DFT results

Si(100)-(2×1) with one OH and one H coadsorbed on each dimer in a non-alternating arrangement along the row, surface Si atom (bonded to H and 2 Si, and to O of the adsorbate; 1.5 Å below the adsorbate-free surface's top heavy atom) beside reacted SO2 (inserted into a surface Si-Si bond), adsorbate coverage of 0.85 per nm²
functional: HSE06 ΔSCF on r²SCAN+rVV10 geometries
remark: its lab check passed, but had no case like this; the surface is metastable, as it has a lower form; other products may be lower
binding energy Eb of the silicon 2p3/2 level with respect to the vacuum level of the surface without adsorbates (calibrated to one measured line): 104.81 eV
Si 2p3/2 core-level shift with respect to the substrate line: 1.12 eV

(100)-oriented Si0.5Ge0.5 with a bare surface (tilted dimers, p(2×2) superstructure), surface Si atom (bonded to 3 Ge, and to N of the adsorbate; 0.4 Å below the adsorbate-free surface's top heavy atom) beside reacted Sn(NMe2)4 (split into C6H18N3Sn (on Ge and Si) and C2H6N (on Si)), adsorbate coverage of 0.82 per nm²
functional: r²SCAN ΔSCF on r²SCAN+rVV10 geometries
remark: its lab check passed, but had no case like this; one random arrangement of the alloy; other products may be lower
binding energy Eb of the silicon 2p3/2 level with respect to the vacuum level of the surface without adsorbates (calibrated to one measured line): 104.72 eV
Si 2p3/2 core-level shift with respect to the substrate line: 0.51 eV
ΔBE_initial(Si 2p3/2) vs. substrate peak: 0.28 eV
Si 2p3/2 final-state shift vs. the substrate line: 0.23 eV

bare β-Ga2O3 (010) surface, Si atom (in H8NSi3; bonded to 2 H and N, and to O of the surface) of reacted trisilylamine (split into H8NSi3 (on Ga and O) and H (on Ga)), adsorbate coverage of 0.73 per nm²
functional: r²SCAN ΔSCF on r²SCAN+rVV10 geometries
remark: its lab check passed, but had no case like this; the surface is metastable, as it has a lower form; other products may be lower
binding energy Eb of the silicon 2p3/2 level with respect to the vacuum level of the surface without adsorbates (calibrated to one measured line): 107.93 eV

Ir(111) with a quarter monolayer of O adsorbed at fcc hollows in a (2×2) pattern, Si atom (bonded to 2 H and 2 N) of intact adsorbed SiH2(NMe2)2, adsorbate coverage of 0.98 per nm²
functional: RPBE ΔSCF on r²SCAN+rVV10 geometries
remark: its lab check passed, but had no case like this; at best metastable, as a reacted form is lower
Si 2p3/2 core-level binding energy (CLBE, Fermi-level reference, aligned to one measured peak): 100.91 eV

a-HfO2 (6.7 F/nm²), Si atom (in Cl3Si; bonded to 3 Cl, and to O of the surface) of reacted SiCl4 (split into Cl3Si (on O) and Cl (on Hf)), adsorbate coverage of 0.84 per nm²
functional: r²SCAN ΔSCF on r²SCAN+rVV10 geometries
remark: its lab check passed, but had no case like this; one small patch, and a learned potential made the glass; the surface is metastable, as it has a lower form; other products may be lower
binding energy Eb of the silicon 2p3/2 level with respect to the vacuum level of the surface without adsorbates (calibrated to one measured line): 109.02 eV

bare β-Si3N4 (10-10) surface, surface Si atom (bonded to 3 N, and to Cl of the adsorbate; 0.4 Å above the adsorbate-free surface's top heavy atom) beside reacted BCl3 (split into BCl2 (on N) and Cl (on Si)), adsorbate coverage of 0.76 per nm²
functional: PBEsol ΔSCF on r²SCAN+rVV10 geometries
remark: its lab check passed, but had no case like this; other products may be lower
binding energy Eb of the silicon 2p3/2 level with respect to the vacuum level of the surface without adsorbates (calibrated to one measured line): 107.84 eV
Si 2p3/2 core-level shift with respect to the substrate line: 0.56 eV

amorphous Al2O3 with 7.2 OH groups/nm², Si atom (in Cl5Si2; bonded to 2 Cl and Si, and to O of the surface) of the adsorbed product of the step O-H* + Si2Cl6 → O-Si(SiCl3)Cl2* + HCl (SiCl3 = trichlorosilyl), adsorbate coverage of 0.90 per nm²
functional: PBEsol ΔSCF on r²SCAN+rVV10 geometries
remark: its lab check passed, but had no case like this; one small patch, and a learned potential made the glass; the surface is metastable, as it has a lower form; the product may have lower forms
binding energy Eb of the silicon 2p3/2 level with respect to the vacuum level of the surface without adsorbates (calibrated to one measured line): 107.16 eV

hydroxylated monoclinic ZrO2(-111) surface (4.5 bridging OH/nm²), Si atom (bonded to 4 Cl, and to 2 O of the surface) of intact adsorbed SiCl4, adsorbate coverage of 0.75 per nm²
functional: PBEsol ΔSCF on r²SCAN+rVV10 geometries
remark: its lab check passed, but had no case like this; partly dissociated, with a bond stretched by over 18%; a bond of the surface opens
binding energy Eb of the silicon 2p3/2 level with respect to the vacuum level of the surface without adsorbates (calibrated to one measured line): 107.53 eV

SiO2(101) (α-cristobalite, single SiOH: 4.9 nm⁻²), Si atom (in C6H15O6Si; bonded to 3 O, and to O of the surface) of the adsorbed product of the step O-Si(OEt)3* + O3 → O-Si(OEt)2(OCHMe-OOOH)* (earlier: Si(OEt)4 binds at O-H and loses OEt as EtOH), adsorbate coverage of 0.61 per nm²
functional: r²SCAN ΔSCF on r²SCAN+rVV10 geometries
remark: its lab check passed, but had no case like this; the product may have lower forms
binding energy Eb of the silicon 2p3/2 level with respect to the vacuum level of the surface without adsorbates (calibrated to one measured line): 108.68 eV
Si 2p3/2 core-level shift with respect to the substrate line: 0.04 eV
ΔBE_initial(Si 2p3/2) vs. substrate peak: 0.09 eV
Si 2p3/2 final-state shift vs. the substrate line: -0.05 eV

pristine tungsten (110) substrate, Si atom (bonded to H, and to 3 W of the surface) of intact adsorbed Si2H6, adsorbate coverage of 0.88 per nm²
functional: r²SCAN ΔSCF on r²SCAN+rVV10 geometries
remark: its lab check passed, but had no case like this; partly dissociated, with a bond stretched by over 18%; at best metastable, as a reacted form is lower
Si 2p3/2 core-level binding energy (CLBE, Fermi-level reference, aligned to one measured peak): 99.96 eV

clean Si-Co-Si trilayer-terminated CoSi2(111), surface Si atom (bonded to 3 Co and Si, and to I and Ti of the adsorbate; level with the adsorbate-free surface's top heavy atom) beside intact adsorbed TiI4, adsorbate coverage of 0.91 per nm²
functional: RPBE ΔSCF on r²SCAN+rVV10 geometries
remark: its lab check passed, but had no case like this; partly dissociated, with a bond stretched by over 18%; at best metastable, as a reacted form is lower
Si 2p3/2 core-level binding energy (CLBE, Fermi-level reference, aligned to one measured peak): 99.29 eV
Si 2p3/2 core-level shift with respect to the substrate line: -0.21 eV

bixbyite (Ia-3) Y2O3 with a hydroxylated (111) face carrying bridging OH at an areal density of 3.1 nm⁻², Si atom (in SiH3; bonded to 3 H, and to O of the surface) of the adsorbed product of the step O-H* + SiH3(NiPr2) → O-SiH3* + HNiPr2, adsorbate coverage of 0.52 per nm²
functional: PBEsol ΔSCF on r²SCAN+rVV10 geometries
remark: its lab check passed, but had no case like this; the product may have lower forms
binding energy Eb of the silicon 2p3/2 level with respect to the vacuum level of the surface without adsorbates (calibrated to one measured line): 105.49 eV